DFT (r2SCAN) predicts that Ni3Ge2 [P-6m2] has a V/N of 12.8 A^3/atom. hybrid DFT (HSE06) predicts that ZnSiAs2 [Pna21] has a net spin moment of 0.00 Bohr magnetons per atom. r2SCAN+rVV10 gives Tl4Si2Te5Se [P21] a bulk modulus B of 22 GPa. HSE06+D3 predicts that As2Se2O7 [Imm2] has a V/N of 16.6 A^3/atom.